Simulation summary

Task: estimate the r²SCAN+U, quasi-harmonic to first order result for 9R-BaMnO3 (space group R-3m).
Answer: mean linear thermal expansion at 300 K by r2SCAN+U 10.9 10⁻⁶/K, mean linear thermal expansion from 300 to 1000 K by r2SCAN+U 12.3 10⁻⁶/K, mean Grüneisen parameter at 300 K by r2SCAN+U 1.49 and thermal pressure coefficient at 300 K by r2SCAN+U 3.71 MPa/K

Task: estimate the r²SCAN+rVV10 result for Ge2SeS (space group Pmn21).
Answer: magnetic moment 0.00 μB per atom

Task: estimate the r²SCAN result for the (111) surface of ZrNb2C3 (space group P4/nmm).
Answer: work function 3.34 eV

Task: estimate the r²SCAN+U result for AlCa2Fe6O24TaTi6 (space group R-3, rhombohedral).
Answer: volume 10.4 Å³ per atom

Task: estimate the HSE06 result for Ag2BaGeTe4 (space group I-42m, tetragonal).
Answer: calculated band gap 0.32 eV

Q: What does r²SCAN give for the (40-3) surface of MgGa6Al5Nb3O24 (space group Cm) (remark: may be polar)?
A: The surface energy is 1.16 J/m².

Q: What does r²SCAN+U give for O3TiY (space group P-1, triclinic)?
A: The formation energy is -3.53 eV per atom.

Task: estimate the r²SCAN result for B2Ta5W4 (space group Cmmm, orthorhombic) (no spin).
Answer: density 17.01 g/cm³, cohesive energy 7.99 eV/atom and states at Fermi level 0.433 per eV per atom

Task: estimate the r²SCAN result for the (100) surface of Zn4P6N12S (space group I-43m).
Answer: surface energy 2.15 J/m²

Task: estimate the r²SCANh result for Cu6O4Sr (space group Pban, orthorhombic).
Answer: volume 14.9 Å³ per atom

Q: What does SCAN give for Be2IrW (space group Fm-3m, cubic)?
A: The volume is 11.2 Å³ per atom.

Task: estimate the rev-vdW-DF2 result for IrC3O3Cl (space group Pma2).
Answer: density 3.71 g/cm³ and energy above competing phases 176 meV/atom